Relaxed structures from a DFT study of these cases:
- an O vacancy with added F near the interface of amorphous HfO2 on amorphous SiO2
- an O vacancy near the interface of amorphous HfO2 on amorphous SiO2

They can include metastable forms and reference structures, such as a clean host or a free molecule. Learned potentials proposed many of the starting structures, and made any amorphous part.

A periodic cell (Hf40O149Si35, charge +2), relaxed in HSE06:
224
Lattice="11 0 0 0 11 0 0 0 24.3671" pbc="T T T"
O 7.036 3.72 0.075
Hf 8.086 7.375 0.129
Si 7.998 2.409 0.201
Hf 3.334 10.787 0.217
O 1.243 3.293 0.54
O 0.807 8.755 0.478
O 7.037 1.285 0.935
Hf 4.383 7.642 0.893
O 9.323 2.85 1.068
Hf 10.656 4.646 1.141
O 6.303 8.019 1.231
O 1.663 0.283 1.261
Hf 10.846 10.388 1.298
O 9.074 8.751 1.373
O 8.779 5.851 1.46
Hf 7.299 10.096 1.467
O 4.021 0.905 1.849
O 9.069 0.177 1.939
O 3.425 9.279 1.885
Hf 2.275 2.135 2.038
O 0.704 5.912 2.277
O 4.223 3.398 2.499
O 3.503 6.725 2.463
Hf 5.696 1.97 2.665
O 0.233 1.517 2.9
O 0.255 9.142 2.936
O 5.865 10.801 2.903
O 7.419 3.033 2.953
Hf 9.29 1.909 3.062
O 9.871 4.161 3.21
Hf 7.949 4.982 3.157
Hf 1.702 7.669 3.191
O 7.607 9.176 3.287
O 1.62 3.535 3.383
Hf 9.398 8.309 3.377
Hf 3.751 10.484 3.479
O 6.027 5.528 3.6
Hf 4.048 5.097 3.651
O 2.598 1.054 3.894
O 8.225 0.619 4.328
Hf 0.449 5.038 4.294
O 8.392 6.692 4.286
O 10.983 7.145 4.392
O 2.758 8.799 4.484
O 5.405 1.69 4.605
O 2.257 6.016 4.589
Hf 6.709 10.136 4.809
Hf 1.156 2.03 4.924
O 10.031 2.344 5.139
O 4.72 10.17 5.181
O 3.918 3.914 5.315
O 9.361 9.107 5.28
O 7.686 4.446 5.385
O 6.208 8.209 5.418
O 0.318 0.202 5.558
O 4.553 6.305 5.567
Hf 6.618 6.269 5.598
O 1.304 3.906 5.806
Hf 9.25 0.383 6.031
O 10.229 5.326 5.977
Hf 4.172 8.363 6.093
Hf 9.878 7.325 6.179
Hf 4.482 2.212 6.284
Hf 9.126 3.654 6.489
O 2.463 1.64 6.563
Hf 2.787 5.168 6.575
O 7.37 10.668 6.657
O 8.113 6.767 7.042
Hf 0.913 10.082 7.036
O 8.437 1.865 7.135
O 0.484 8.054 7.176
O 2.838 9.674 7.289
O 4.926 0.569 7.469
O 3.209 7.014 7.472
O 5.949 2.89 7.554
O 9.925 10.307 7.679
O 3.445 3.688 7.929
O 5.13 8.743 7.861
O 0.083 3.009 8.042
O 1.259 5.543 8.045
Hf 6.814 0.994 8.144
O 5.84 5.742 8.12
Hf 1.881 2.209 8.441
O 8.914 4.288 8.393
O 1.036 0.346 8.583
Hf 1.715 7.425 8.824
Hf 7.818 5.97 8.914
Hf 4.039 10.343 8.858
Hf 5.172 3.983 9.194
Hf 10.867 4.615 9.234
Hf 4.951 7.357 9.274
O 3.389 1.271 9.47
O 9.741 6.423 9.505
O 6.125 10.471 9.486
O 8.455 0.997 9.618
Hf 10.229 10.701 9.639
O 6.987 7.581 9.741
O 3.263 8.496 9.675
O 0.452 8.868 9.731
O 3.822 5.805 9.932
O 6.017 2.16 10.012
O 6.974 4.527 10.149
O 1.441 3.556 10.285
O 1.105 6.281 10.534
Hf 8.023 2.769 10.567
O 9.124 9.244 10.616
Hf 7.116 9.391 10.764
O 9.853 3.637 10.875
O 10.946 0.906 10.968
O 4.067 3.629 10.969
Hf 10.408 7.65 11.002
O 3.976 10.568 11.194
Hf 4.264 1.658 11.319
O 5.31 8.344 11.302
Hf 2.645 5.049 11.363
Hf 0.324 2.57 11.82
Si 4.291 9.302 12.12
O 8.818 6.838 12.197
O 2.427 1.898 12.286
O 7.324 10.625 12.264
O 7.958 2.193 12.413
O 0.38 7.841 12.718
O 5.495 1.488 12.838
O 3.013 8.644 12.916
Si 7.019 1.009 13.033
O 0.893 4.33 12.982
O 3.431 5.825 13.02
O 5.146 9.788 13.44
O 0.336 1.737 13.661
Si 8.841 6.55 13.733
Si 1.893 1.419 13.757
O 2.249 10.877 13.998
O 9.532 4.888 14.183
O 5.248 7.337 14.344
Si 0.283 7.606 14.286
Si 2.493 9.355 14.262
Si 0.271 4.684 14.425
Si 4.269 6 14.364
O 7.369 0.824 14.604
O 5.062 4.606 14.628
O 7.55 6.075 14.587
O 9.681 7.614 14.622
Si 5.369 8.88 14.735
O 2.727 2.255 14.836
O 0.769 6.158 14.805
O 1.247 8.69 15.006
Si 8.242 4.845 15.401
O 3.776 9.271 15.479
O 6.688 9.402 15.49
O 0.376 3.739 15.709
O 7.151 3.743 15.814
O 3.449 6.271 15.754
Si 7.493 10.836 15.84
Si 5.516 3.882 16.005
Si 3.263 1.999 16.326
O 4.813 2.457 16.311
O 9.032 10.792 16.351
O 9.157 5.224 16.631
O 3.003 0.443 16.706
O 0.13 1.361 16.835
Si 3.399 9.944 17.048
O 6.704 0.384 17.131
Si 0.688 2.878 17.057
O 5.048 4.829 17.244
Si 4.166 6.195 17.211
O 2.296 2.863 17.29
O 5.235 7.412 17.398
Si 9.857 0.6 17.508
O 2.385 8.965 17.784
O 4.702 9.95 17.893
O 7.515 6.534 18.109
Si 8.847 5.681 18.154
O 9.028 1.788 18.279
Si 6.15 10.445 18.304
O 0.002 3.466 18.398
O 3.064 6.438 18.359
Si 6.395 7.564 18.544
O 6.988 9.073 18.503
O 10.07 6.586 18.613
O 10.284 10.553 18.655
O 8.599 4.332 18.983
Si 2.568 7.86 18.998
Si 9.593 3.068 19.117
O 5.973 0.279 19.633
O 1.151 7.683 19.654
O 5.865 7.165 20.01
Si 10.644 7.266 19.95
O 3.602 8.39 20.131
Si 9.868 10.216 20.191
O 9.845 8.613 20.345
O 8.4 10.777 20.544
O 9.7 2.81 20.717
Si 7.021 0.561 20.809
O 7.216 2.146 20.848
O 10.539 6.166 21.125
Si 4.698 7.603 21.052
O 10.945 10.931 21.157
Si 8.389 2.876 21.68
O 3.943 6.325 21.673
O 7.881 4.358 22.04
O 6.316 0.059 22.153
O 5.402 8.571 22.162
Si 0.488 0.381 22.603
O 1.058 1.911 22.555
O 5.247 4.283 22.621
O 1.091 7.548 22.564
Si 10.736 6.606 22.676
O 2.649 4.149 22.768
Si 3.919 5.189 22.85
O 1.783 10.326 22.915
Si 6.137 9.735 23.025
O 8.552 2.056 23.075
Si 6.722 4.668 23.144
O 9.486 7.463 23.153
Si 2.02 2.84 23.49
O 6.809 6.2 23.544
Si 1.637 8.72 23.494
O 10.872 5.371 23.708
O 10.497 0.088 23.808
O 3.219 8.655 23.839
O 7.521 9.332 23.756
O 3.131 1.825 24.102
O 3.986 5.976 24.25
O 5.285 10.195 24.343

A periodic cell (Hf40O149Si35, charge +1, net moment 1 μB), relaxed in HSE06:
224
Lattice="11 0 0 0 11 0 0 0 24.3671" pbc="T T T"
O 7.032 3.737 0.058
Hf 8.018 7.429 0.101
Si 7.996 2.435 0.196
Hf 3.324 10.799 0.271
O 0.823 8.717 0.513
O 1.171 3.337 0.581
O 7.039 1.317 0.943
Hf 4.334 7.602 0.925
O 9.302 2.891 1.081
Hf 10.602 4.698 1.169
O 6.231 8.109 1.161
O 1.588 0.304 1.299
O 9.039 8.805 1.329
Hf 10.812 10.351 1.254
Hf 7.298 10.172 1.442
O 8.703 5.949 1.52
O 9.086 0.222 1.926
O 3.993 0.932 1.895
O 3.489 9.337 1.883
Hf 2.237 2.163 2.074
O 0.654 5.952 2.307
O 4.208 3.426 2.53
O 3.441 6.745 2.513
Hf 5.674 2.006 2.714
O 0.191 9.152 2.933
O 5.872 10.847 2.916
O 0.231 1.653 2.964
O 7.398 3.066 2.986
Hf 9.274 1.956 3.079
O 9.829 4.208 3.225
Hf 7.892 5.031 3.223
Hf 1.647 7.698 3.242
O 7.56 9.172 3.231
Hf 9.338 8.299 3.349
O 1.674 3.622 3.427
Hf 3.745 10.523 3.518
Hf 3.96 5.091 3.709
O 5.961 5.527 3.676
O 2.57 1.082 3.931
O 8.207 0.636 4.311
Hf 0.402 5.076 4.327
O 8.348 6.718 4.332
O 10.937 7.189 4.413
O 2.718 8.862 4.492
O 5.336 1.737 4.637
O 2.192 6.068 4.647
Hf 6.724 10.103 4.816
Hf 1.131 2.075 4.959
O 9.997 2.389 5.172
O 9.255 9.137 5.24
O 4.736 10.18 5.197
O 3.858 3.945 5.386
O 6.181 8.198 5.449
O 7.661 4.479 5.453
O 0.286 0.24 5.558
O 4.475 6.341 5.623
Hf 6.537 6.26 5.7
O 1.235 3.943 5.845
Hf 9.21 0.439 6.035
O 10.178 5.387 5.992
Hf 9.821 7.39 6.184
Hf 4.129 8.4 6.15
Hf 4.434 2.23 6.341
O 2.413 1.666 6.617
Hf 9.125 3.692 6.553
Hf 2.711 5.213 6.642
O 7.335 10.705 6.658
O 8.368 1.912 7.128
O 8.093 6.822 7.092
Hf 0.901 10.151 7.058
O 0.41 8.132 7.218
O 2.819 9.73 7.329
O 4.888 0.579 7.519
O 3.118 7.058 7.516
O 5.882 2.901 7.615
O 9.899 10.37 7.652
O 5.09 8.734 7.897
O 3.369 3.72 7.985
O 0.044 3.058 8.104
O 1.147 5.607 8.064
O 5.792 5.762 8.09
Hf 6.776 0.989 8.196
Hf 1.842 2.242 8.52
O 8.889 4.342 8.454
O 0.973 0.395 8.624
Hf 7.739 6.003 8.932
Hf 1.632 7.473 8.896
Hf 4.058 10.36 8.942
Hf 5.092 3.996 9.258
Hf 10.83 4.662 9.34
Hf 4.877 7.364 9.338
O 3.347 1.272 9.541
O 6.13 10.436 9.535
O 8.454 1.142 9.589
Hf 10.138 10.844 9.617
O 3.206 8.529 9.707
O 9.577 6.399 9.807
O 6.896 7.558 9.794
O 0.382 8.889 9.827
O 3.793 5.783 9.96
O 5.965 2.184 10.07
O 6.886 4.582 10.173
O 1.386 3.539 10.333
O 9.014 9.352 10.376
O 1.059 6.269 10.537
Hf 7.981 2.869 10.573
O 9.831 3.652 10.929
Hf 7.096 9.312 10.933
O 3.991 3.63 11.031
O 10.877 0.883 11.076
Hf 10.225 7.817 11.066
O 4.015 10.588 11.282
Hf 4.245 1.67 11.414
Hf 2.548 5.053 11.422
O 5.221 8.318 11.367
Hf 0.274 2.567 11.909
Si 4.287 9.319 12.228
O 7.273 10.8 12.15
O 2.381 1.828 12.345
O 7.899 2.342 12.416
O 8.393 8.004 12.444
O 0.221 7.695 12.746
Si 7.025 1.119 13.027
O 5.475 1.556 12.957
O 0.945 4.304 13.013
O 3.324 5.886 13.025
O 2.966 8.714 12.964
O 5.176 9.762 13.546
Si 1.867 1.409 13.845
O 0.321 1.8 13.769
Si 8.35 7.832 14.053
O 2.07 10.851 14.132
O 9.554 4.386 14.218
Si 4.202 6.003 14.345
O 5.211 7.298 14.275
Si 0.196 7.549 14.335
Si 2.431 9.341 14.347
O 7.618 0.792 14.498
Si 0.184 4.556 14.454
O 7.785 6.362 14.469
O 4.981 4.604 14.557
O 0.52 6.08 14.844
O 9.743 8.03 14.824
O 7.514 9.106 14.778
O 2.812 2.199 14.868
Si 5.361 8.807 14.852
O 1.257 8.54 15.028
Si 8.389 5.015 15.174
O 3.654 9.256 15.541
Si 7.875 10.604 15.519
O 7.191 4.008 15.65
O 3.411 6.288 15.749
O 0.579 3.736 15.79
Si 5.588 3.949 15.913
O 4.987 2.467 16.235
Si 3.437 2.004 16.336
O 9.291 10.786 16.264
O 9.193 5.432 16.5
O 6.729 10.726 16.63
O 3.195 0.47 16.789
O 0.368 1.329 16.875
Si 0.891 2.869 17.105
Si 3.451 9.936 17.104
O 5.024 4.815 17.18
Si 4.137 6.169 17.195
O 2.503 2.876 17.333
O 5.229 7.355 17.442
Si 10.065 0.569 17.466
O 2.391 9.014 17.866
Si 8.871 5.655 18.049
O 4.739 9.881 18.005
Si 6.284 10.246 18.084
O 9.189 1.723 18.227
O 7.454 6.352 18.189
O 3.044 6.43 18.35
O 0.178 3.39 18.469
O 10.025 6.596 18.618
Si 6.376 7.421 18.603
O 7.039 8.9 18.558
O 10.425 10.489 18.612
O 8.723 4.249 18.805
Si 2.561 7.846 19.012
O 6.445 0.42 19.134
Si 9.712 3.02 19.073
O 1.149 7.615 19.661
Si 10.63 7.241 19.946
O 5.817 7.063 20.068
O 3.579 8.347 20.175
Si 10.006 10.207 20.155
O 9.891 8.618 20.356
O 8.591 10.85 20.54
Si 7.139 0.523 20.572
O 9.688 2.796 20.688
O 7.197 2.094 20.861
O 10.5 6.167 21.147
Si 4.653 7.538 21.093
O 0.112 10.904 21.108
Si 8.377 2.848 21.653
O 3.861 6.281 21.712
O 6.256 10.803 21.696
O 7.845 4.33 21.995
O 5.355 8.453 22.24
Si 0.521 0.353 22.596
O 1.041 1.9 22.605
O 5.222 4.266 22.625
O 1.054 7.575 22.57
Si 10.688 6.647 22.684
O 2.605 4.135 22.805
Si 3.888 5.153 22.884
Si 6.088 9.755 22.89
O 1.819 10.321 22.972
O 8.559 2.071 23.077
Si 6.708 4.658 23.115
O 9.441 7.518 23.147
O 6.812 6.189 23.519
Si 1.645 8.705 23.522
Si 1.962 2.853 23.553
O 10.477 0.006 23.74
O 10.807 5.429 23.741
O 7.448 9.413 23.718
O 3.217 8.614 23.884
O 5.218 10.44 24.081
O 3.067 1.873 24.216
O 3.979 5.92 24.296

A periodic cell (Hf40O149Si35, charge +1, net moment 1 μB), relaxed in HSE06:
224
Lattice="11 0 0 0 11 0 0 0 24.3671" pbc="T T T"
O 7.021 3.71 0.054
Hf 8.033 7.376 0.113
Si 7.982 2.401 0.172
Hf 3.295 10.775 0.236
O 0.782 8.718 0.476
O 1.186 3.294 0.552
O 7.031 1.282 0.929
Hf 4.333 7.614 0.904
O 9.3 2.843 1.052
Hf 10.604 4.663 1.127
O 6.246 8.028 1.208
O 1.602 0.273 1.278
Hf 10.806 10.343 1.266
O 9.04 8.744 1.366
O 8.725 5.857 1.459
Hf 7.276 10.116 1.467
O 9.063 0.173 1.94
O 3.976 0.905 1.867
O 3.412 9.286 1.884
Hf 2.226 2.131 2.056
O 0.66 5.912 2.276
O 4.199 3.396 2.511
O 3.455 6.722 2.486
Hf 5.664 1.973 2.685
O 0.22 1.577 2.934
O 0.216 9.135 2.933
O 5.835 10.814 2.911
O 7.39 3.033 2.955
Hf 9.269 1.919 3.058
O 9.832 4.165 3.2
Hf 7.904 4.986 3.168
Hf 1.662 7.669 3.215
O 7.565 9.179 3.278
O 1.641 3.564 3.409
Hf 9.352 8.308 3.375
Hf 3.719 10.488 3.495
O 5.975 5.513 3.619
Hf 3.984 5.08 3.675
O 2.567 1.055 3.916
O 8.198 0.626 4.315
Hf 0.409 5.037 4.297
O 8.343 6.696 4.275
O 10.939 7.15 4.391
O 2.724 8.814 4.49
O 5.366 1.71 4.623
O 2.204 6.028 4.614
Hf 6.685 10.136 4.821
Hf 1.134 2.041 4.957
O 10.005 2.363 5.155
O 4.694 10.185 5.197
O 9.305 9.113 5.273
O 3.881 3.924 5.355
O 7.651 4.454 5.4
O 6.171 8.213 5.429
O 0.298 0.211 5.577
O 4.497 6.328 5.575
Hf 6.56 6.268 5.609
O 1.256 3.916 5.826
Hf 9.216 0.408 6.029
O 10.186 5.34 5.966
Hf 4.135 8.386 6.128
Hf 9.847 7.341 6.176
Hf 4.453 2.215 6.32
Hf 9.094 3.672 6.514
O 2.433 1.661 6.605
Hf 2.737 5.182 6.606
O 7.331 10.696 6.659
O 8.083 6.775 7.029
O 8.384 1.886 7.119
Hf 0.881 10.113 7.083
O 0.434 8.082 7.183
O 2.806 9.698 7.334
O 4.895 0.576 7.519
O 3.176 7.022 7.503
O 5.904 2.894 7.594
O 9.892 10.37 7.672
O 5.095 8.753 7.879
O 3.398 3.703 7.968
O 1.19 5.573 8.035
O 0.064 3.031 8.106
O 5.788 5.732 8.095
Hf 6.784 1.008 8.19
O 8.886 4.306 8.42
Hf 1.866 2.241 8.508
O 0.989 0.403 8.615
Hf 7.743 5.976 8.885
Hf 1.675 7.447 8.853
Hf 4.053 10.341 8.926
Hf 5.107 3.988 9.257
Hf 10.846 4.646 9.299
Hf 4.894 7.344 9.29
O 3.354 1.252 9.54
O 6.139 10.46 9.547
O 8.464 1.156 9.597
O 9.637 6.424 9.601
Hf 10.166 10.899 9.62
O 6.922 7.593 9.676
O 3.227 8.505 9.694
O 0.43 8.913 9.717
O 3.803 5.777 9.959
O 5.983 2.189 10.054
O 6.907 4.587 10.18
O 1.402 3.57 10.34
O 9.064 9.396 10.389
O 1.076 6.288 10.509
Hf 7.983 2.861 10.605
O 9.825 3.701 10.938
Hf 10.272 7.798 10.91
Hf 7.117 9.304 10.854
O 4.011 3.623 11.035
O 10.913 0.953 11.065
O 5.239 8.268 11.322
O 4.008 10.541 11.284
Hf 4.215 1.643 11.404
Hf 2.593 5.067 11.441
Hf 0.283 2.627 11.931
O 8.335 7.658 12.08
Si 4.263 9.242 12.195
O 7.377 10.628 12.288
O 2.394 1.874 12.356
O 7.923 2.217 12.417
O 0.114 7.668 12.652
O 5.491 1.433 12.878
O 1.013 4.358 13.041
O 3.468 5.884 13.035
O 2.96 8.664 12.966
Si 7.035 1.011 13.052
O 5.264 9.617 13.474
Si 8.225 7.355 13.639
Si 1.87 1.398 13.844
O 0.342 1.867 13.787
O 2.009 10.823 13.979
O 7.82 5.868 14.08
Si 10.987 7.579 14.238
O 9.653 4.095 14.325
Si 2.34 9.315 14.33
Si 4.294 5.951 14.394
O 5.405 7.192 14.443
Si 6.098 8.619 14.385
Si 0.238 4.544 14.489
O 7.427 0.84 14.613
O 5.04 4.532 14.602
O 9.414 7.935 14.554
O 0.318 6.125 14.797
O 2.818 2.127 14.906
O 1.008 8.622 14.891
Si 8.415 4.759 15.138
O 3.434 9.26 15.522
O 7.033 9.362 15.454
O 7.222 3.809 15.699
O 3.493 6.254 15.779
Si 7.706 10.859 15.829
O 0.732 3.858 15.86
Si 5.613 3.855 15.967
O 4.979 2.395 16.279
O 9.264 10.902 16.254
Si 3.423 1.958 16.389
O 9.057 5.515 16.399
O 3.113 0.469 16.896
O 0.365 1.412 16.874
Si 3.4 9.904 17.009
O 6.921 0.285 17.157
Si 0.947 2.921 17.152
O 5.094 4.772 17.214
Si 4.237 6.158 17.228
O 2.551 2.891 17.384
Si 10.065 0.642 17.469
O 5.366 7.296 17.459
O 4.842 9.81 17.635
O 2.419 9.039 17.941
Si 8.951 5.717 17.989
Si 6.194 10.349 18.236
O 9.212 1.791 18.252
O 7.645 6.525 18.334
O 3.138 6.455 18.372
O 0.228 3.436 18.513
O 10.226 6.549 18.493
Si 6.455 7.497 18.646
O 7.023 9.01 18.597
O 10.403 10.54 18.599
O 8.774 4.307 18.729
Si 2.623 7.86 19.041
Si 9.743 3.085 19.079
O 5.942 0.221 19.545
O 1.228 7.595 19.729
Si 10.689 7.226 19.877
O 5.882 7.104 20.103
Si 9.902 10.192 20.103
O 3.65 8.389 20.187
O 9.886 8.588 20.234
O 8.423 10.758 20.415
Si 7.024 0.508 20.695
O 9.685 2.873 20.692
O 7.219 2.093 20.771
O 10.482 6.163 21.085
Si 4.707 7.571 21.108
O 10.928 10.904 21.136
Si 8.352 2.862 21.621
O 3.908 6.311 21.722
O 7.796 4.329 21.982
O 6.354 10.998 22.058
O 5.394 8.527 22.239
Si 0.452 0.352 22.586
O 1.013 1.887 22.567
O 5.193 4.249 22.645
Si 10.67 6.605 22.635
O 1.038 7.535 22.558
O 2.594 4.131 22.783
Si 3.871 5.161 22.877
O 1.752 10.305 22.922
O 8.525 2.064 23.036
Si 6.121 9.75 23.015
Si 6.681 4.644 23.122
O 9.424 7.466 23.123
Si 1.962 2.825 23.506
O 6.778 6.175 23.533
Si 1.607 8.694 23.487
O 10.798 5.377 23.686
O 10.451 0.046 23.781
O 3.187 8.631 23.849
O 7.492 9.356 23.783
O 3.072 1.82 24.133
O 3.94 5.933 24.287
O 5.25 10.279 24.291

A periodic cell (FHf40O149Si35, net moment 1 μB), relaxed in r2SCAN:
225
Lattice="11 0 0 0 11 0 0 0 24.3671" pbc="T T T"
O 7.043 3.724 0.062
Si 7.986 2.396 0.183
Hf 8.052 7.367 0.157
Hf 3.341 10.788 0.205
O 1.232 3.279 0.552
O 0.849 8.758 0.603
O 7.007 1.287 0.912
Hf 4.347 7.621 0.898
O 9.309 2.821 1.063
O 1.672 0.299 1.246
Hf 10.61 4.617 1.151
O 6.263 8.013 1.213
O 9.053 8.738 1.385
Hf 10.84 10.456 1.403
O 8.731 5.848 1.488
Hf 7.269 10.11 1.465
O 4.004 0.921 1.849
O 3.469 9.306 1.856
O 9.003 0.174 1.952
Hf 2.252 2.13 2.062
O 0.666 5.885 2.266
O 4.155 3.403 2.51
O 3.454 6.731 2.466
Hf 5.657 1.981 2.689
O 0.159 1.38 2.859
O 5.844 10.819 2.916
O 7.382 3.037 2.958
O 0.197 9.174 3.002
Hf 9.241 1.902 3.092
O 9.826 4.14 3.215
Hf 7.911 4.992 3.216
Hf 1.626 7.664 3.183
O 7.543 9.149 3.273
O 1.503 3.47 3.395
Hf 9.336 8.296 3.384
Hf 3.734 10.479 3.484
O 5.986 5.509 3.638
Hf 4.01 5.113 3.675
O 2.553 1.035 3.904
O 8.186 0.61 4.331
Hf 0.399 5.015 4.316
O 8.362 6.686 4.319
O 10.928 7.132 4.379
O 2.74 8.79 4.431
O 5.353 1.721 4.615
O 2.196 6.008 4.577
Hf 6.676 10.099 4.83
Hf 1.132 1.991 4.987
O 10.026 2.329 5.132
O 4.689 10.175 5.194
O 3.841 3.9 5.302
O 9.271 9.12 5.279
O 7.685 4.441 5.43
O 6.152 8.164 5.398
O 4.481 6.285 5.574
O 0.309 0.162 5.653
Hf 6.549 6.231 5.704
O 1.259 3.895 5.813
Hf 9.223 0.332 6.036
O 10.202 5.339 6.012
Hf 4.106 8.36 6.099
Hf 9.839 7.339 6.192
Hf 4.444 2.227 6.325
Hf 9.141 3.637 6.549
O 2.415 1.649 6.611
Hf 2.741 5.162 6.593
O 7.314 10.674 6.653
O 8.072 6.82 7.049
O 8.419 1.854 7.094
O 0.454 8.054 7.145
Hf 0.864 10.095 7.209
O 2.796 9.692 7.321
O 3.135 7.027 7.444
O 4.893 0.61 7.473
O 5.918 2.96 7.553
O 9.816 10.302 7.727
O 5.116 8.725 7.811
O 3.416 3.69 7.944
O 0.035 3.049 8.015
O 1.244 5.514 8.047
O 5.837 5.768 8.04
Hf 6.781 1.072 8.123
Hf 1.854 2.215 8.515
O 8.824 4.246 8.46
O 0.875 0.454 8.68
Hf 1.669 7.417 8.816
Hf 7.777 6.007 8.909
Hf 4.139 10.258 8.919
Hf 5.111 4.037 9.235
Hf 10.832 4.621 9.251
O 9.756 6.468 9.337
Hf 4.913 7.409 9.337
O 6.227 10.592 9.429
O 3.329 1.212 9.524
O 8.463 1.166 9.598
O 0.399 8.926 9.622
O 3.176 8.472 9.683
Hf 10.069 10.8 9.697
O 6.958 7.574 9.796
O 3.802 5.785 9.944
O 5.964 2.225 10.023
O 6.886 4.626 10.189
O 1.4 3.524 10.288
O 1.059 6.271 10.524
Hf 7.973 2.886 10.578
O 9.002 9.277 10.603
Hf 6.941 9.39 10.767
O 9.837 3.685 10.912
Hf 10.352 7.704 10.891
O 3.992 3.625 11.018
O 10.829 0.867 11.138
O 4.114 10.518 11.266
Hf 4.209 1.646 11.355
Hf 2.599 5.062 11.429
O 5.223 8.198 11.493
Hf 0.28 2.579 11.874
O 8.876 6.714 11.996
O 7.245 10.701 12.212
O 2.384 1.813 12.329
Si 4.258 9.253 12.256
O 7.88 2.267 12.409
O 0.292 7.935 12.598
O 5.432 1.52 12.897
Si 6.972 1.061 13.031
O 1.024 4.322 12.968
O 3.467 5.873 13.041
O 2.934 8.703 13.011
F 7.248 8.166 13.261
Si 8.463 6.98 13.482
O 5.178 9.721 13.569
Si 1.858 1.413 13.839
O 0.335 1.907 13.777
Si 0.072 7.614 14.146
O 1.962 10.845 14.072
O 9.633 4.117 14.28
O 7.713 5.835 14.299
Si 0.24 4.532 14.407
Si 4.283 5.966 14.411
O 9.462 7.821 14.418
Si 6.003 8.674 14.419
Si 2.326 9.335 14.385
O 5.351 7.236 14.501
O 7.4 0.822 14.584
O 5.069 4.562 14.641
O 0.384 6.123 14.629
O 2.808 2.168 14.892
O 1.017 8.608 14.977
Si 8.423 4.678 15.219
O 7.013 9.337 15.466
O 3.43 9.266 15.575
O 7.222 3.743 15.801
O 0.719 3.887 15.809
O 3.437 6.225 15.787
Si 7.655 10.851 15.817
Si 5.602 3.865 16.012
O 4.936 2.416 16.321
O 9.209 10.905 16.284
Si 3.375 1.985 16.39
O 9.186 5.348 16.468
O 3.047 0.495 16.897
O 0.295 1.455 16.861
Si 3.356 9.932 17.049
O 6.853 0.311 17.131
Si 0.888 2.967 17.119
Si 4.187 6.171 17.235
O 5.081 4.803 17.251
O 2.49 2.921 17.378
Si 10.006 0.678 17.481
O 5.28 7.352 17.456
O 4.777 9.865 17.723
Si 8.94 5.721 18.015
O 2.368 9.06 17.974
O 7.609 6.568 18.126
O 9.144 1.841 18.248
Si 6.165 10.389 18.248
O 3.081 6.456 18.382
O 0.148 3.509 18.464
O 10.187 6.584 18.54
Si 6.435 7.52 18.587
O 7 9.039 18.578
O 10.382 10.604 18.634
O 8.704 4.371 18.86
Si 9.692 3.124 19.092
Si 2.604 7.871 19.062
O 5.943 0.267 19.56
O 1.22 7.623 19.788
Si 10.677 7.249 19.922
O 5.92 7.087 20.062
Si 9.888 10.222 20.137
O 3.679 8.385 20.172
O 9.867 8.613 20.26
O 8.404 10.779 20.433
Si 7.015 0.544 20.72
O 9.703 2.861 20.7
O 7.22 2.131 20.791
O 10.489 6.173 21.119
Si 4.747 7.564 21.083
O 10.896 10.912 21.198
Si 8.374 2.876 21.641
O 3.942 6.306 21.699
O 7.837 4.352 22.001
O 6.349 0.026 22.082
O 5.44 8.532 22.202
O 0.998 1.887 22.591
O 5.218 4.25 22.64
Si 0.434 0.35 22.651
Si 10.673 6.588 22.681
O 1.038 7.522 22.653
O 2.605 4.135 22.758
Si 3.89 5.161 22.865
O 8.54 2.059 23.044
Si 6.159 9.742 23.013
O 1.736 10.298 22.955
Si 6.702 4.661 23.133
O 9.432 7.462 23.153
Si 1.994 2.818 23.493
O 6.781 6.196 23.534
Si 1.608 8.698 23.57
O 10.781 5.331 23.701
O 3.212 8.632 23.828
O 7.53 9.348 23.773
O 10.456 0.054 23.869
O 3.138 1.81 24.048
O 3.946 5.934 24.274
O 5.293 10.248 24.305
